| compound | symmetry | case | theory | remark | result |
|---|---|---|---|---|---|
| reaction AlH3(N(CH3)3)* → AlH2(N(CH3)3)* + H* on Al-terminated RuAl(100) precovered with 3.1 (Cp) per nm² | - | slab area 1.61 × 10⁻¹⁴ cm² per cell | harmonic transition-state theory on RPBE//rev-vdW-DF2 | may be too fast, as any rise to the separated fragments isn't counted; the reactant is unbound in this method, so this means little | 200 °C forward rate constant, log10(k/s⁻¹) 2.4; 300 °C forward rate constant, log10(k/s⁻¹) 4.4; 400 °C forward rate constant, log10(k/s⁻¹) 5.8 |
| polar orthorhombic hafnium oxide | No. 29 | F_O–Ti_Hf pair, charge +2, spin 1/2, on the O site with 3 Hf at a mean 2.10 Å, about C1 symmetry, nucleus: Ti with 6 O at 1.88 to 2.10 Å and 1 F at 2.47 Å, part of the defect, 2.1 Å from the atom with the most spin | DD-PBE0 on HSE06 geometries | not checked against measurements; the electron may be partly the host's own | nuclear quadrupole coupling constant C_Q of ⁴⁷Ti 45.7 MHz |
| alpha-Al2O3 | R-3c | interstitial Pt, charge +1, spin 1/2, about C1 symmetry, nucleus: O with 3 Al at 1.86 to 1.94 Å and 1 Pt at 2.02 Å, 2.02 Å from the atom with the most spin | PBEsol on HSE06 geometries | - | ¹⁷O Fermi contact term -34.2 MHz; ¹⁷O dipolar hyperfine coupling T (A∥ = a_iso + 2T) -16.4 MHz; C_Q(¹⁷O) -4.46 MHz; Voronoi atomic spin population ρ 0.094 electrons |
| otherwise hydrogen-saturated 2×1 germanium (001) surface | - | band of the bend of GeH bonded to two Ge (the lower in wavenumber of 2 such; one mode per cell) at the reacting site after the step GeH3* → GeH* + H2(g) (at the two atoms of one dimer (Ge-GeH3 and Ge-H)), computational cell 2.6 nm² in area | GGA-PBEsol | not checked against measurements; the product may have lower forms | integrated IR absorption intensity per cell, polarised along the surface normal 0.2 km/mol |
| gallium nitride | - | Al_Ga–B_Ga pair, charge +1, spin 1/2, about Cs symmetry, nucleus: N with 1 Al at 1.89 Å and 2 Ga at 1.94 Å, with the most spin | PBEsol on HSE06 geometries | - | isotropic hyperfine parameter A_iso of ¹⁴N 17.6 MHz; ¹⁴N anisotropic hyperfine constant b (A∥ = a + 2b) 27.2 MHz; C_Q(¹⁴N) 3.16 MHz; Voronoi atomic spin population ρ 0.597 electrons |
| Ni3Si | Pm-3m | dissolved In, rich limits set by the pure elements or spontaneous vacancies, ignoring other compounds | optB86b-vdW on r²SCAN geometries | not checked against measurements; a lower, disordered structure isn't counted; this route is in doubt | Q_int (equilibrium, Ni-rich, from the most stable site) 6.51 eV; Q_int (equilibrium, Si-rich, from the most stable site) 5.37 eV |
| non-crystalline In–Ga–Zn oxide with [In]:[Ga]:[Zn] = 5:1:3 | - | O atom (bonded to 2 In and 1 Zn; 2.90 Å from the defect) at an O vacancy with one H 2.5 Å away (charge -1; as H on metal; the missing O was bonded to 2 In, 1 Ga and 1 Zn; the metals nearest to the vacant site are In at 1.8 Å, In at 1.9 Å, In at 2.7 Å, In at 3.3 Å and Ga at 3.6 Å) | r2SCAN meta-GGA | not checked against measurements; a learned potential made the glass; it may ionize in a larger cell; metals trap two of the electrons, and in HSE06 such forms are almost never as stable as charge +1; without the cell's charged background, about 0.2 eV higher per unit of positive charge; with the core hole its sign may differ | initial-state O 1s core-level shift (CLS) from the mean O binding energy in the defect-free film -0.37 eV; change in the atom's initial-state O 1s binding energy on introducing the defect 0.39 eV |
| In_1 on Mg(0001) | - | - | RPBE | the same calculation in r2SCAN+rVV10 missed its lab check on barriers | hopping barrier along the easiest diffusion direction 0.007 eV |
| 5-layer stack of InSe in AbbA CaaC AbbA BccB CaaC stacking | - | bottom-up stacking notation, uppercase anions | DFT-LDA | not checked against measurements | ΔV (electrostatic potential averaged over atomic sites, layer 2 − layer 1, counted from the bottom) 39.3 mV; ΔV (electrostatic potential averaged over atomic sites, layer 3 − layer 2, counted from the bottom) -11.5 mV; ΔV (electrostatic potential averaged over atomic sites, layer 4 − layer 3, counted from the bottom) -13.8 mV; ΔV (electrostatic potential averaged over atomic sites, layer 5 − layer 4, counted from the bottom) -33.8 mV |
| isolated Ca atom on defective free-standing ML 1H-MoSe2 (one V_Se, upper Se sublayer) | - | - | HSE06+rVV10 on r²SCAN+rVV10 geometries | the same calculation in r2SCAN+rVV10 missed its lab check | most favourable site energy, adatom on the perfect sheet taken as zero -2.84 eV; energy relative to an adatom on the pristine sheet at the transition state for passing through 2.53 eV |
| bare Co(0001) | - | ordered monolayer of the phosphonic acid C12H11O3P (R-PO(OH)2 → RPO3H* + ½ H2, R = biphenyl-4-yl), 3.17 molecules per nm², 1 per cell | rev-vdW-DF2 | this kind of calculation missed its lab check; such tilts were far too large | chain tilt with respect to the substrate normal 47 deg |
| a bilayer of GaSe-type Ga2SSe (Se-Ga-Ga-S from the bottom) on PtSe2 in AbC BaaB stacking | - | sites lettered from the bottom, anions in capitals, strained to a common lattice | optB86b-vdW | not checked against measurements; sensitive to the choice of valence shells | energy relative to AbC AccA stacking -2.68 meV per unit cell; d_int (distance between the layers' facing atomic planes) 3.090 Å |
| otherwise bare InAs(110) | - | reaction AsH3(g) + Cl* → AsH2* + HCl(g) (exchange with a surface group; the molecule's H atom bonds to the surface group's Cl atom, and the rest of the molecule stays on the surface) at a surface In atom, with an H-terminated As neighbour, 1.57 nm² supercell | r²SCAN+rVV10 | not checked against measurements | precursor-state adsorption energy before reaction (negative = bound) -0.59 eV; E_rxn (separated products vs. separated reactants) 0.81 eV |
| [Cu(H2P2O7)(H2O)2]⁻(aq) | - | distorted T-shaped, singlet, ligand bound by 1 phosphoryl O, protonated at phosphoryl O ×2; ligand, in any protonation state: pyrophosphate | B3LYP-D4/C-PCM with no outer waters | - | largest harmonic vibrational wave number ν̃ 3820 cm⁻¹ |
| non-crystalline In–Ga–Zn oxide with [In]:[Ga]:[Zn] = 2:3:1 | - | O atom (bonded to 3 In at 2.05 to 2.17 Å), quenched structure 8, no defects | HSE06 on r²SCAN geometries | such values missed their lab check; a learned potential made the glass | ¹⁷O QCC (C_Q) 6.02 MHz |
| additional iron atom in the amorphous Al2O3 matrix | - | +3 charge state, Fermi level at the middle of the gap, averaged over supercells using the most stable site in each | r2SCAN meta-GGA | not checked against measurements; a learned potential made the glass; the glass settled further in some cells | dissolution energy relative to bulk Fe 2.64 eV; dissolution energy with respect to a free Fe atom -1.98 eV |
| rutile TiO2 codoped with 1 Lu_Ti and 1 Ta_Ti per 16 f.u. | - | lowest-energy arrangement identified, zero stress, space group Cm (No. 8), axes of the ideal rutile cell with a ≤ b | GGA-PBEsol | not checked against measurements; the rutile cell can't hold a distortion that may lower it; functionals disagree on how polar it is; undoped rutile TiO2 comes out much too soft; includes local shifts around the defects | mean Ti polar displacement along the a axis 0.007 Å; mean Ti polar displacement along the b axis 0.007 Å; average c-axis polar displacement of titanium atoms 0.066 Å; polarization estimated from nominal ionic charges 12.0 μC cm⁻² |
| surface step BH3* + Cl* → BH2* + HCl* on the (110) face of tungsten | - | - | harmonic transition-state theory on RPBE//rev-vdW-DF2 | - | log10 of the forward reaction rate per site in s⁻¹ at unit coverages and 200 °C -6.6; log10 of the forward reaction rate per site in s⁻¹ at unit coverages and 300 °C -2.7; log10 of the forward reaction rate per site in s⁻¹ at unit coverages and 400 °C 0.0; common logarithm of the rate constant of the back reaction in s⁻¹ per site, at 300 °C and unit coverages 11.4 |
| Si–Si scission by NH2O⁻(aq) at SiF-Si in a Si(111) cluster model (corner site, H-terminated Si10 cage) | - | 3 additional explicit water molecules, 1 M etchant, associative mechanism | r²SCAN-D4/SMD//B3LYP-D4 | this method missed its lab check | relative Gibbs energy of the pre-reactive complex (25 °C, separated reactants as zero) 24.0 kJ/mol; Gibbs free energy of the first transition state (Si-O bond formation) relative to the separated reactants at 25 °C 28.7 kJ/mol; relative Gibbs energy of intermediate 1 (adduct, 25 °C, separated reactants = 0) -17.7 kJ/mol; Gibbs energy of the second transition state relative to the separated reactants (Si-O forms and Si-Si breaks, 25 °C) 39.2 kJ/mol; Gibbs free energy of the second intermediate (bond cleaved, new group on the central atom) relative to the separated reactants at 25 °C 23.7 kJ/mol; G(TS3, H transfer) − G(isolated reactants) at 25 °C 14.9 kJ/mol |
| amorphous SiO2 with 4.1 OH per nm² | - | C atom (in C12H28HfO4; bonded to H, O and 2 C; C-O 1.41 Å, C-C 1.52 Å; one of 3 alike) of reacted Hf(OiPr)4 (split into C9H21HfO3 (on O) and C3H7O (on Si)), coverage 0.34 per nm² | r²SCAN on r²SCAN+rVV10 geometries | one small patch, and a learned potential made the glass; the surface is metastable, as it has a lower form; other products may be lower | ground-state Bader charge of C 0.59 e; final-state Bader charge of C, including the core-hole charge -0.51 e; change in adsorbate Bader electron population from the ground state to the core-hole state (overestimates electron transfer) 0.08; difference between the highest and lowest initial-state C 1s shifts of like atoms 0.50 eV |
| Pr-substituted polar orthorhombic Hf0.5Zr0.5O2 with Pr on 6.25% of cation sites and 1.56% of the O sites vacant to compensate it | - | fully relaxed, single Hf15Zr15Pr2O63 SQS | GGA-PBEsol | not checked against measurements; 4f levels left out | theoretical band gap (counting any defect levels) 3.41 eV |
| wurtzite AlN | P63mc | Be on Al's site next to Zn on Al's site, charge -1, spin 1/2, about Cs symmetry, nucleus: N with 3 Al at 1.85 to 1.86 Å and 1 Zn at 1.96 Å, 3.32 Å from the atom with the most spin | HSE06 hybrid DFT | - | ¹⁴N principal hyperfine coupling constant (smallest in magnitude) -0.64 MHz; ¹⁴N A-tensor eigenvalue of intermediate magnitude -0.66 MHz; principal ¹⁴N hyperfine coupling constant of largest magnitude 5.20 MHz; core-polarization contribution to the ¹⁴N isotropic hyperfine coupling constant -1.82 MHz |
| non-crystalline In–Ga–Zn oxide with [In]:[Ga]:[Zn] = 2:1:3 | - | In atom (bonded to 5 O; 3.15 Å from the defect) at an O vacancy holding two H (charge 0; as two H on metals; the missing O was bonded to 3 In and 1 Zn; nearest metals In at 2.0 Å, In at 2.1 Å, Zn at 2.5 Å, In at 2.6 Å and Zn at 3.2 Å) | LAK on r²SCAN geometries | such values missed their lab check, which had only other elements; a learned potential made the glass | ¹¹⁵In quadrupolar coupling constant C_Q 183 MHz |
| ferroelectric Pca2_1 Hf0.5Zr0.5O2(001) film sandwiched between Mo(110) electrodes under short-circuit conditions | - | 8 cation planes thick, ordered alloy, bcc Mo strained to fit the film, abrupt single-domain model, polarization counted from cubic fluorite, with Nb in place of the metal of the electrode's first plane at its top interface, polarized away from the top interface, planes counted from the interface that the polarization points away from | r²SCAN+rVV10 | not checked against measurements | out-of-plane polar offset Δz(cation–anion) at cation plane 2 0.30 Å; out-of-plane polar offset Δz(cation–anion) at cation plane 3 0.31 Å; out-of-plane polar offset Δz(cation–anion) at cation plane 4 0.31 Å; out-of-plane polar offset Δz(cation–anion) at cation plane 5 0.31 Å; out-of-plane polar offset Δz(cation–anion) at cation plane 6 0.32 Å; out-of-plane polar offset Δz(cation–anion) at cation plane 7 0.31 Å |
| a 6-atom Nb cluster on β-Si3N4(10-10) with 4.5 NH2 and 4.5 NH per nm² | - | lowest form found, unreacted with the surface | GGA-PBEsol | the same calculation in r2SCAN+rVV10 missed its lab check; rests on an intact structure that is metastable against reacting with the surface; the program warned about an electronic state | E_b = (E_slab + n E_atom − E_cluster/slab)/n 5.30 eV |
| 1T-PtSe2 monolayer, free-standing, with adjacent upper-face and lower-face Se vacancies at minimum separation and one Sc atom | - | - | rev-vdW-DF2 on r²SCAN+rVV10 geometries | not checked against measurements; may not be converged; leaving the opening costs more; a lower state that displaces an atom of the sheet isn't counted | trans-sheet penetration energy barrier measured from the deepest adsorption or binding site 0.51 eV |
| gallium arsenide | - | C_As–V_Ga pair, total magnetic moment 1 μB for q = -1 and 2 μB for q = -2, metastable configuration at q = -1 | HISS | may be a broken-symmetry spin state; the pair isn't bound at some charges; the carrier changes its orbital on the way; from an extrapolated curve; such barriers missed their lab check, and real ones can be far lower | hole capture barrier E_b (classical, CCD, initial charge state q = -2) 0.10 eV; Marcus barrier height for hole trapping at the defect with charge -2 0.05 eV |
| carbon-doped oxide (SiCOH) with one CH3 per Si (amorphous Si22C22O33H66 model) | - | reaction Si-CH3 + H2S → Si-SH + CH4 of one molecule with one Si-CH3 bond, one bond selected for low E_TS, r = 1.84 Å, θ(Si–C–X) = 111°/111°/112°, nearest neighbors of attacked Si: 3 O and 1 C, of leaving C: 3 H and 1 Si | r²SCAN on r²SCAN+rVV10 geometries | not checked against measurements; the glass is a bond-switching model | pre-reaction complex (PRC) formation energy from the free gas molecule and the empty glass host -0.18 eV |
| reaction Mo(CH2CHCH2)Cp(CO)2* → Mo(CH2CHCH2)(CO)2* + (Cp)* on Mo(321) precovered with 1.8 (Cp) per nm² | - | slab area 1.67 × 10⁻¹⁴ cm² per cell | r²SCAN+rVV10//rev-vdW-DF2 | the same calculation in rev-vdW-DF2 missed its lab check on clean surfaces' barriers; an adsorbate's ring lies on the surface, and has nearly left its metal; it may split as it lands; the barrier may be far too high, as the path may not begin at the reactant's lowest pose; a lower path, on which other bonds change too, may exist; only an estimate, as no saddle converged | forward barrier E_a,fwd, referenced to the adsorbed reactant 5.22 eV |
| single S adatom on a bare wurtzite ZnO (10-10) slab | - | - | transition-state theory on HSE06//r²SCAN+rVV10 with r²SCAN+rVV10's prefactor | the same calculation in r2SCAN+rVV10 missed its lab check on barriers; assumes that the spin changes freely along the path | per-path rate constant for hopping in the direction with the second-lowest barrier at 25 °C 7.3e-21 s⁻¹; per-path rate constant for hopping in the direction with the second-lowest barrier at 100 °C 3.3e-14 s⁻¹; per-path rate constant for hopping in the direction with the second-lowest barrier at 250 °C 1.3e-06 s⁻¹; per-path rate constant for hopping in the direction with the second-lowest barrier at 400 °C 0.020 s⁻¹ |
| dissociation of adsorbed RuOF4 into adsorbed RuOF3 and F on B-precovered Ru(0001) (23.6 B atoms per nm²) | - | slab area 1.02 × 10⁻¹⁴ cm² per cell | harmonic transition-state theory on optB88-vdW//rev-vdW-DF2 | the same calculation in rev-vdW-DF2 missed its lab check on clean surfaces' barriers; it may split as it lands; the layer has a lower arrangement that the search missed; the search may have missed a lower arrangement of the layer; may be too fast, as any rise to the separated fragments isn't counted | 200 °C forward rate constant, log10(k/s⁻¹) 10.2; 300 °C forward rate constant, log10(k/s⁻¹) 10.6; 400 °C forward rate constant, log10(k/s⁻¹) 10.9 |
| free-standing fluorite (Fm-3m) CeO2(111) slab with 6 cation layers | - | 1×2 lateral cell (102 Å²), no adsorbates, 2 substitutional Gd at Ce sites and 1 V_O, dopants in the subsurface cation layer | one-shot HSE06 on r²SCAN+rVV10 orbitals and geometries | not checked against measurements | solution energy (taking up bixbyite Gd2O3 and giving off fluorite CeO2) 0.043 eV per Gd |